Computed values

Calculations on an Al atom (in AlCl; bonded to Cl, and to 3 O of the surface) of the adsorbed product of the step O-H* + O-AlCl2* → (O)2AlCl* + HCl (earlier: AlCl3 monomer binds at O-H and loses Cl as HCl) on (101)-oriented α-cristobalite SiO₂ with a single-silanol surface concentration of 4.9 × 10¹⁴ cm⁻² (adsorbate coverage of 0.61 per nm²) with r²SCAN on r²SCAN+rVV10 geometries (remark: the product may have lower forms) yield a Bader effective charge of aluminum in the ground state of 2.47 e, a Bader charge of Al with the core hole (hole charge included) of 2.88 e and a core-hole-induced increase in the adsorbate's Bader electron count (overestimates CT) of 0.37. Calculations on an Al atom (in C4H10AlO; bonded to O and C, and to 2 O of the surface) of the adsorbed product of the step O-H* + AlMe2(OiPr) → O-AlMe(OiPr)* + CH4 on hydroxylated hexagonal La₂O₃(0001) (10.0 OH/nm²) (adsorbate coverage of 0.83 per nm²) with r²SCAN on r²SCAN+rVV10 geometries (remark: one of several forms of this termination; the surface is metastable, as it has a lower form; the product may have lower forms) yield a Bader effective charge of aluminum in the ground state of 2.41 e. Calculations on an Al atom (in CH3Al; bonded to C, and to 3 Al of the surface) of the adsorbed product of the step AlMe2* → AlMe* + Me* (earlier: AlMe3 monomer dissociates at its bond to Me) on clean Al(111) (adsorbate coverage of 0.91 per nm²) with r²SCAN on r²SCAN+rVV10 geometries (remark: the product may have lower forms) yield a Bader effective charge of aluminum in the ground state of 0.88 e, a Bader charge of Al with the core hole (hole charge included) of -0.52 e and a core-hole-induced increase in the adsorbate's Bader electron count (overestimates CT) of 2.23. Calculations on Al on Ga's site next to Ca on Ga's site in wurtzite GaN (P63mc) (charge -1, atom: Al with 4 N at 1.83 to 1.91 Å, part of the defect) with r²SCAN yield a ground-state partial charge on aluminum from Bader analysis of 2.41 e.